DFT results

1. bixbyite indium(III) oxide, sodium substituting for indium (Na_{In}), q = -2, point group S6: r2SCAN average distance between the defect Na atom and 6 neighboring O atoms 2.333 Å, net integrated spin magnetization 0 Bohr magnetons